First-principles data

| crystal | system | functional | remark | result |
|---|---|---|---|---|
| free pair of neutral lutetium and platinum atoms | Φ = V/VC, with VC the bare-nucleus Coulomb repulsion, lowest electronic state found | scalar-relativistic r²SCAN | not checked against measurements | screening function at an interatomic distance of 1 Å 0.00345 |
| TiN(001)/m-ZrO2(010)/TiN(001) (+5.5 O/nm²) | O atom (bonded to 1 Ti at 1.98 Å and 2 Zr at 2.04 to 2.17 Å; 2.5 Å from the defect's centre; 1.9 Å into the monoclinic ZrO2(010) from the electrode's outer plane) at an O vacancy (2.0 Å into the monoclinic ZrO2(010) from the electrode's outer plane) in a stack | PBEsol ΔSCF on r²SCAN geometries | atoms' shifts narrowly missed their lab check; one small model of the interface; includes a wider rearrangement of the stack; atoms move off their sites; the defect has rebonded away from its first site | ΔEB(O 1s) relative to the same atom in the defect-free system 0.49 eV; O 1s ΔBE, initial-state part (with defect minus without, same atom) 0.20 eV; final-state component of the O 1s CLS vs. the same atom in the defect-free cell 0.29 eV |
| O⁻ + In(OH)⁺ ion-pair channel of gas-phase InO(OH) under electron impact | - | PBE0-D3(BJ)//ωB97X-D3(BJ) | not checked against measurements | thermochemical threshold at 0 K 9.85 eV |
| gaseous IrI3 | name: iridium triiodide | ωB97M-V//ωB97X-D3(BJ) | a ground state's spin is unsure | spin multiplicity of the ground state 1 |
| adlayer of acac on Al-terminated RuAl(100) | 1.07 nm² cell, acac: acetylacetonate | r²SCAN+rVV10//rev-vdW-DF2 | not checked against measurements; a forced packing, past saturation | mean formation energy per adsorbate at 5.6 per nm², referenced to CH4(g), H2O(g) and H2(g) 4.85 eV |
| Ca on the Ga site at the 180° domain boundary on the (21-30) plane in wurtzite GaN | IDB* with kinks 2.5 u.c. apart, migration step = shift of the existing kinks, q = -1, A_wall = 87 Å² per defect | PBEsol on r²SCAN+rVV10 geometries | not checked against measurements; uncorrected for its images' field, which can attract the wall | domain-wall step barrier through the defect, easier direction 0.852 eV; energy barrier for the domain wall to step through the defect in the harder direction 0.866 eV; maximum cumulative energy rise as the domain wall passes the defect, easier direction 1.321 eV; overall energy barrier for the domain wall to pass the defect, harder direction 1.406 eV |
| gas-phase dissociative electron attachment e⁻ + Nb(OMe) → Nb + OCH3⁻ | - | PBE0-D3(BJ)//ωB97X-D3(BJ) | not checked against measurements | thermochemical threshold at 0 K 2.66 eV |
| Mo(CO)6 on H/Mo(110) at an H precoverage of 11.4 atoms/nm² | A = 1.75 nm² | rev-vdW-DF2 | - | net charge of the adsorbed species by Bader analysis -2.80 e; adsorbate-induced work function change 0.29 eV; highest adsorbate normal-mode frequency (harmonic approximation) 2025 cm^-1 |
| C2H4 surface species on a TaSi2(10-12) slab with silicon termination | - | RPBE//rev-vdW-DF2 | the same calculation in rev-vdW-DF2 missed its lab check | Ead (negative = bound) -0.36 eV; formation energy relative to CH4(g) and H2(g) 2.06 eV |
| BuNH2 adsorbed on TiN(111), with a full layer of O in the places of the next N | molecular adsorbate, areal density 1.08 nm⁻² | r²SCAN+rVV10 | an idealized termination; a bond of the surface opens | shortest bond from adsorbate N to surface Ti 2.13 Å; largest C-N bond length change, adsorbed minus free molecule 0.045 Å |
| free pair of neutral manganese and molybdenum atoms | lowest electronic state found, head-on collision, vs. center-of-mass energy | scalar-relativistic ωB97M-V | not checked against measurements | apsis of the collision at 1000 eV 0.593 Å; apsis of the collision at 3000 eV 0.4119 Å |
| free-standing (101)-oriented film of polar orthorhombic HfO2 (Pmn21, 6 cation layers thick) | indexed with a = 3.4 Å, b = 5.1 Å, c = 3.8 Å, no adsorbates, positive and negative faces defined by the polarization of the unrelaxed slab | r²SCAN+rVV10 | not checked against measurements | relative energy of the parent bulk polymorph, referenced to bulk monoclinic P21/c 109.9 meV per cation |
| Cu_6 cluster on monolayer WSe2 | lowest-energy structure found, unreacted with the surface | GGA-PBEsol | the same calculation in r2SCAN+rVV10 missed its lab check | binding energy per atom relative to isolated adatoms (positive = bound) 1.19 eV; detachment energy of one atom to an isolated adatom 2.14 eV; energy per atom above the bulk-metal reference 1.51 eV; binding energy per atom relative to free atoms (positive = bound) 2.57 eV; dissociation energy into adsorbed 4-atom and 2-atom clusters 2.61 eV; dissociation energy into adsorbed 3-atom and 3-atom clusters 2.93 eV |
| clean AlN(10-10) surface with an adsorbed Mn_6 cluster | most stable three-dimensional or standing geometry | r²SCAN+rVV10 | - | minimum Mn–Mn distance within the cluster 2.61 Å; shortest bond length to surface N 1.98 Å; overall charge state of the cluster from Bader charge analysis 1.52 e; ms of the cluster (Hirshfeld, net) 0.1 μ_B; cluster–substrate binding energy excluding the relaxation of the detached cluster (positive = bound) 10.40 eV |
| the gas-phase ion-pair formation e⁻ + Ir(EtCp) → Ir⁻ + EtCp⁺ + e⁻ | - | PBE0-D3(BJ)//ωB97X-D3(BJ) | not checked against measurements; a ground state's spin is unsure | thermochemical threshold at 0 K 9.33 eV |
| the gas-phase reaction cyclo[C(CH2CH3)CH2CH2CHCHCH] → cyclo[C(CH2)CH2CH2CHCHCH] + CH3 | - | a collision-limit estimate on r²SCAN-D4//PBE0-D3(BJ) with Lindemann falloff | not checked against measurements | log10 of an upper bound on the rate constant in s⁻¹ at 300 °C, in 100 Pa of N2 -3.2 |
| bare Ru(0001) | reaction CoCp(CO)2 → Co(C5H5)(CO)* + CO* (CoCp(CO)2 = dicarbonyl(cyclopentadienyl)cobalt) at a full inhibitor layer of (dimethylamino)trimethylsilane (bound by SiMe3(NMe2) → SiC5H14N* + ½ H2; 1.9 per nm²), 1.57 nm² cell | r²SCAN+rVV10 | not checked against measurements; the inhibitors move aside, over an unknown barrier | ΔE_rxn (separated reactants → adsorbed products) -2.67 eV |
| O vacancy occupied by two H in amorphous In-Ga oxide with In:Ga = 2:1 | - | HSE06 (relaxed in HSE06) | a learned potential made the glass; not checked against measurements; the RPA puts such levels lower in energy | standard deviation among sites of the thermodynamic charge transition level (+2/0) 0.14 eV; σ[ε(+2/0)] over sites, any downhill hops included for each charge state 0.17 eV |
| wurtzite GaN co-doped with Be (8.33% of cation sites) and Zr (8.33% of cation sites) | fully relaxed, single Ga40Be4Zr4N48 SQS, single domain | HSE | not checked against measurements | e33 1.03 C/m²; e31 -0.42 C/m²; e15 -0.26 C/m²; e31,eff of a substrate-clamped thin film -0.74 C/m² |
| NO adsorbed on Ni-terminated δ-Ni2Si(100) (axes b < a < c) | - | detailed balance with unit sticking on r²SCAN+rVV10//rev-vdW-DF2 | the same calculation in rev-vdW-DF2 missed its lab check on binding energies | log10 of the rate constant for desorption in s⁻¹ at 200 °C -6.8; log10 of the rate constant for desorption in s⁻¹ at 300 °C -2.9; log10 of the rate constant for desorption in s⁻¹ at 400 °C -0.2 |
| a-Al2SiO5 | one Ar atom, at one supercell's bottleneck, ringed by 4 Al, 2 Si and 6 O atoms and centred 1.58 Å from the nearest atom of the empty host, with a closest Ar–O contact of 2.51 Å | r²SCAN+rVV10 | a learned potential made the glass; bonds of the glass change | jump length across the barrier 4.7 Å; largest shift in position of a glass atom from before to after the hop 0.4 Å; ΔE‡ for that one hop from the shallower to the deeper site (coarser settings) 1.79 eV; saddle-point energy of that single hop relative to its lower-energy endpoint (lower-precision settings) 3.12 eV |
| Si at the coincidence interface of Ir(111) with Si-terminated 3C-SiC(111) | one solute atom per 0.77 nm², matched at 4:3 surface cells, rotated by 30°, SiC strained by 1.9% and 1.9% | r²SCAN | not checked against measurements; an idealized interface, with no sites tried inside the SiC; the conductor would break within itself first | free-surface segregation energy of a solute from a substitutional site in bulk Ir to the Ir fracture surface (negative if bound) -0.99 eV |
| amorphous Y2O3 | one H2O molecule, at one cell's lowest site, centred 2.17 Å from the nearest atom of the undisturbed glass, closest contact H to O 1.32 Å | rev-vdW-DF2 on r²SCAN+rVV10 geometries | not checked against measurements; a learned potential made the glass; for the intact gas, which may also react with the glass | ΔE_sol (free gas → dissolved state, negative if exothermic) 0.50 eV |
| free pair of neutral niobium and lutetium atoms | vs. Ecm, classical scattering on the repulsive part of V(r), lowest state found | scalar-relativistic r²SCAN | not checked against measurements | momentum-transfer cross section at 100 eV 4.76 Å²; momentum-transfer cross section at 300 eV 3.15 Å²; momentum-transfer cross section at 1000 eV 1.84 Å²; momentum-transfer cross section at 3000 eV 1.03 Å² |
| ZrO2:Nd (Pca2₁, 12.5% cation-site substitution, 3.12% of O sites vacant for charge balance) | stress-free, one Zr28Nd4O62 SQS, monodomain, 1 = long axis, 3 = polarization direction with fluorite as the nonpolar reference | HSE | not checked against measurements; the polar phase is strongly distorted | e33 -0.04 C/m²; e31 -0.36 C/m²; e32 -0.61 C/m²; e15 0.14 C/m²; e24 0.76 C/m² |
| monolayer WS2 | etch step ClF3(g) → ClF2 (near the surface, with no covalent bond to it) + F (on 1 S), where the ClF2 is held as an anion (ClF3 breaking its Cl-F bond), in-plane cell area of 1.39 nm² | HSE06-D3(BJ)//r²SCAN+rVV10 | not checked against measurements | initial-state adsorption energy Ead (negative for binding) -0.33 eV; reaction energy from separated reactants to product -0.25 eV |
| amorphous SiO2 with 4.1 OH per nm² | reaction O-H* + HfCl4 → O-HfCl3* + HCl at a full inhibitor layer of 1,2,4-triazole (bound by triazole + OH* → C2H2N3* + H2O; 3.4 per nm²), less one molecule per cell,, 1.45 nm² cell | HSE06-D3(BJ)//r²SCAN+rVV10 | not checked against measurements; one patch of a glass that a learned potential made; the slab has a lower form | apparent activation energy relative to the separated reactants -1.00 eV; transition-state energy relative to the adsorbed state 0.71 eV; ΔE‡ shift of the TS level by the inhibitor (inhibited − uninhibited, best site on each) -0.26 eV; ΔE_rxn (separated reactants → adsorbed products) -1.59 eV; reaction energy between isolated reactants and isolated products -1.12 eV |
| gaseous AlMe2F | name: fluorodimethylaluminium | binary-encounter-Bethe (BEB) theory on Hartree-Fock orbitals with an ωB97M-V threshold | not checked against measurements | electron-impact total ionization cross section (TICS) at 100 eV 9.19 Å²; electron-impact total ionization cross section (TICS) at 200 eV 7.39 Å²; electron-impact total ionization cross section (TICS) at 500 eV 4.39 Å²; electron-impact total ionization cross section (TICS) at 1000 eV 2.67 Å² |
| a-Si3N4 with an areal density of 4.3 per nm² for NH2 and 4.3 per nm² for NH | MoCl5 adsorbed on a full inhibitor layer of pivalic acid (bound by tBuCOOH + NH2* → C5H9O2* + NH3; 3.4 per nm²), less one molecule per cell,, supercell area of 1.16 nm² | transition-state theory on optB88-vdW//r²SCAN+rVV10 | not checked against measurements; one patch of a glass that a learned potential made; the slab has a lower form; with estimated vibrations | Arrhenius activation energy Ea,des for desorption of the intact molecule, T = 400 °C 1.25 eV; decadic logarithm of the molecular desorption rate constant in s⁻¹ at 250 °C 7.0; decadic logarithm of the molecular desorption rate constant in s⁻¹ at 400 °C 9.7; decadic logarithm of the molecular desorption rate constant in s⁻¹ at 550 °C 11.4 |
| gaseous SnH(OH)3 | name: hydridotrihydroxotin | ωB97M-V//ωB97X-D3(BJ) | not checked against measurements | ionization energy without geometry relaxation 11.35 eV; AIE 10.36 eV; EA (adiabatic) 0.59 eV; anion vertical electron detachment energy (VEDE) 2.15 eV |
| ZB InAs | tin substituting for indium (SnIn), charge state +1, free-carrier scattering neglected | PBEsol (partly with r²SCAN force constants) + T-matrix and Boltzmann transport | the same calculation in r2SCAN missed its lab check on dopants that give free carriers; the defect's scattering is probably a little low; the host's gap nearly or wholly closes in this functional | critical defect concentration for a 10% drop in κL at 300 K 1.2e+20 per cm³ |
| Ti segregant at the O-terminated Cu(111)/α-Al2O3(0001) coincidence interface | optimal segregation site, A = 0.72 nm² per solute, coincidence lattice of 13:4 surface meshes, azimuthal rotation 13.9°, Al2O3 strained by -4.2% and -4.2% | r²SCAN | an idealized interface, with no sites tried inside the Al2O3; a lower, rearranged form isn't counted; the host has moments that may be an artifact | nearest O neighbour distance from the Ti solute 1.79 Å; Bader charge on the Ti solute atom 1.96 e; Hirshfeld spin moment of the Ti solute 0.00 μ_B; Voronoi atomic volume of segregated Ti 10.5 Å³ |